Computed values

1. Ti3O5 (C2/m), (010) surface: DFT (r2SCAN) surface energy 1.09 J/m²
2. PtNiLa$_{3}$ (P2$_{1}$/m, No. 11): DFT (r2SCAN) formation energy -0.62 eV per atom
3. Rh$_{4}$Mn (I4/m, No. 87): DFT (r2SCAN) spin polarisation of the current, negative for the minority spin 0.00 %, lowest plasma frequency of any direction 3.66 eV, highest plasma frequency of any direction 4.13 eV, resistivity times mean free path 9.6 10⁻¹⁶ Ω m², resistivity times mean free path, along the best axis 7.8 10⁻¹⁶ Ω m², resistivity times mean free path, along the worst axis 10.8 10⁻¹⁶ Ω m²
4. ordered MgSnSb$_{1.5}$P$_{0.5}$ (C2, No. 5): r2SCAN+rVV10 volume 31.6 Å³ per atom
5. BiGeTe$_{3}$ (R$\bar{3}$, No. 148): r2SCAN+rVV10 volume 33.9 Å³ per atom
6. SnCu$_{3}$S$_{4}$ (I$\bar{4}$2m, No. 121): r2SCAN+rVV10 volume 18.9 Å³ per atom
7. K$_{2}$TeI$_{2}$Cl$_{4}$ (I4/m, No. 87): r2SCAN+rVV10 density 3.37 g/cm³, energy above competing phases 20 meV/atom, cohesive energy 2.67 eV/atom
8. Pd$_{3}$Na$_{2}$O$_{4}$(001) surface (Immm, No. 71): r2SCAN+rVV10 semilocal electron affinity 1.15 eV, semilocal ionisation energy 1.76 eV
9. NiCrTe4 (C2/m): r2SCAN+rVV10 volume 24.8 Å³ per atom
10. Eu7GdEr8Te16 (R-3m): r2SCAN+rVV10 (remark: 4f moments left out; the magnetic order is undecided) magnetic moment 0.45 μB per atom
11. tritin tetroxide (P2$_{1}$/c, No. 14), tantalum dopant on a tin site: the study of a defect (r2SCAN+rVV10, against HSE06's band edges) defect's formation energy in mid-gap, under the growth that favours it 0.03 eV
12. HfSi2O6 (C2/c): G0W0 with spin-orbit coupling theoretical band gap 8.96 eV
13. Cd$_{3}$Sc (P6$_{3}$/mmc, No. 194): DFT (r2SCAN) formation energy -0.24 eV per atom
14. ordered Ni$_{3}$Ge$_{0.5}$Si$_{0.5}$(111) surface (P4/mmm, No. 123), without spin polarization: DFT (r2SCAN) surface energy 2.23 J/m²
15. spinel ZnGa2O4 (Fd-3m): G0W0 with the Bethe-Salpeter equation (from r2SCAN) energy of the lowest direct exciton by G0W0 and the Bethe-Salpeter equation 5.08 eV, theoretical binding energy of the exciton that the optical gap counts 0.24 eV
16. SrGaAlSe4(100) surface (P4/nbm): DFT (r2SCAN) ionization energy 6.35 eV
17. ZnHgSiS$_{4}$ (I$\bar{4}$, No. 82): hybrid DFT (HSE06) theoretical least direct gap 3.14 eV, theoretical band gap with spin-orbit coupling 2.86 eV
18. tetragonal double perovskite Sr2CdWO6 (I4/m): hybrid DFT (HSE06) formation energy -2.40 eV per atom
19. PtCuLa$_{4}$Ba$_{2}$O$_{10}$ (Cmmm, No. 65): hybrid DFT (HSE06) theoretical band gap 3.33 eV
20. InSbTe$_{3}$ (R3m, No. 160): rev-vdW-DF2 density 6.43 g/cm³, energy above competing phases 11 meV/atom
21. strontium digermanide(01$\bar{1}$1) surface (P$\bar{3}$m1, No. 164): the study of adsorption in HSE06+D4 (starting from r2SCAN's structures) adsorption energy of H by HSE06+D4 -0.39 eV, adsorption energy of S by HSE06+D4 -1.54 eV, adsorption energy of H less that of S by HSE06+D4 1.15 eV
22. Ga$_{2}$MgSiN$_{4}$(110) surface (Pmn2$_{1}$, No. 31): DFT (PBEsol) ionization energy 5.10 eV
23. Cr$_{4}$Cu$_{3}$YO$_{12}$ (Im$\bar{3}$, No. 204): r2SCAN+rVV10 largest atomic moment 2.06 μB, magnetisation 0.00 T, lead of parallel spins over the best other order -36 meV per magnetic atom
24. Zr$_{4}$Ca$_{4}$Ge$_{7}$BO$_{28}$ (P1, No. 1): DFT (r2SCAN) (remark: the magnetic order is undecided) largest atomic moment 0.54 μB, magnetisation 0.02 T, lead of parallel spins over the best other order 0.0 meV per magnetic atom